Simulation summary

Calculations on cubic TaW2Re in F-43m, No. 216 with PET-OMat-S (machine-learned potential) (remark: without LO-TO splitting) yield an ω_max(Γ) of 182 1/cm.

With r²SCAN, we obtain for monoclinic YScGa4N6 in Cm, No. 8 a volume per atom of 12.8 Å³/atom.